Crystal; System; Functional; Remark; Phonon frequency at 50% thermal conductivity accumulation [THz]; MFP at the 50% point of the phonon thermal conductivity accumulation function [nm]
3C-carborundum; Ni-on-C substitution (Ni_{C}), charge +2, Ni relaxed off the site, like an interstitial beside a vacancy, no free-carrier scattering, 1e20 defects/cm³, 300 K, relaxation-time approximation; r2SCAN + T-matrix and Boltzmann transport; "this method missed its lab check on dopants that give free carriers; the defect's scattering is probably a little low; may not be converged in the phonon mesh"; 1.9; 3800